Cs2SrCdCl6 in Fm-3m, neutral Sr vacancy, 40-atom cell by HSE06 -> calculated largest eigenvalue gap in the neighborhood of the Fermi level 5.094 eV, calculated energy of the lowest unoccupied state relative to the highest occupied state 0.000 eV, net spin magnetization integrated over the cell 2 μB, largest local magnetic moment (spin contribution) 0.175 μB
Zr4MoIr3 in I4/mmm, Ru substituting for Ir (site 2 of 2), 1 in 12 by AM05 (remark: doubtful: it includes the strain energy of another functional's geometry) -> substitution energy E_sub 0.4 eV
C1 Fe2 Ge2 Sc1 Y1 in Cm, No. 8, (010) face, 3.9 Å slab by PBEsol -> average nearest-neighbor distance 2.074 Å, geometric slab thickness excluding atomic radii 3.031 Å, shortest interatomic distance 1.726 Å
Cd3 S1 Te3 Zn1 in R3m, No. 160 by r2SCAN -> calculated direct gap E_g,dir 0.726 eV